First-principles data

Crystal; Space group; System; Method; Remark; Result; experiment
FeMnLiO₄; Imma; -; r2SCAN+U; without LO-TO splitting; highest zone-center phonon frequency 629 cm⁻¹; -
CrCaF₄; I4/mcm; -; r2SCAN+U; -; "mean phonon frequency (Ca) 229 cm-1; mean phonon frequency (Cr) 238 cm-1; mean phonon frequency (F) 282 cm-1"; -
In₅CuTe₈; P4̄2m; -; r2SCAN+rVV10; without LO-TO splitting; highest zone-center phonon frequency 191 cm⁻¹; -
Ga2AlTe3; C2/m; -; r2SCAN+rVV10; without LO-TO splitting; highest zone-center phonon frequency 420 cm⁻¹; -
GaNiTa; F4̄3m; -; r²SCAN; -; "highest mode slope 2.5 cm-1/GPa; highest mode Gruneisen parameter 1.65; least Gruneisen parameter of modes from 50 cm-1 1.65; bulk modulus 183 GPa"; -
GaZn₂CuS₄; I4̄2m; electrons; HSE06 with spin–orbit coupling; -; "Seebeck coefficient at 900 K (doping 1e+18 per cm³) -436 μV/K; Seebeck coefficient at 900 K (doping 1e+19 per cm³) -244 μV/K; Seebeck coefficient at 900 K (doping 1e+20 per cm³) -92 μV/K"; -
chalcopyrite BeGeN₂; -; holes; r2SCAN with spin–orbit coupling; -; "Seebeck coefficient at 300 K (doping 1e+18 per cm³) 613 μV/K; Seebeck coefficient at 300 K (doping 1e+19 per cm³) 416 μV/K; Seebeck coefficient at 300 K (doping 1e+20 per cm³) 230 μV/K; Seebeck coefficient at 300 K (doping 1e+21 per cm³) 86 μV/K"; -
SrLaCrO4; I4mm; at 300 K; r2SCAN+U; -; "median free path (heat carriers) 36 nm; median speed (heat carriers) 3.5 km/s; median lifetime (heat carriers) 8.5 ps"; -
CdSe; P6₃mc; -; r2SCAN and r2SCAN+rVV10; -; highest polar longitudinal frequency 206 cm-1; CdSe (wurtzite, P63mc): zone-centre LO phonon 213 cm⁻¹ (A1, Raman)
ZnIn2Te2Se2; P1; -; r2SCAN+rVV10; -; "vibrational free energy (50 K) 22 meV/atom; vibrational free energy (100 K) 15 meV/atom; vibrational free energy (200 K) -11 meV/atom; vibrational free energy (298 K) -50 meV/atom; vibrational free energy (600 K) -210 meV/atom; vibrational free energy (1000 K) -483 meV/atom"; -
orthorhombic Sr₂Ge; Pnma; -; r²SCAN; -; highest polar longitudinal frequency 170 cm-1; -
TeSe₂; P2₁; -; r2SCAN+rVV10 and r2SCAN; signs depend on the cell's orientation; "piezoelectric stress coefficient (e14) 0.08 C/m²; piezoelectric stress coefficient (e16) 0.18 C/m²; piezoelectric stress coefficient (e21) 0.69 C/m²; piezoelectric stress coefficient (e22) 1.95 C/m²; piezoelectric stress coefficient (e23) -0.23 C/m²; piezoelectric stress coefficient (e25) -0.06 C/m²"; -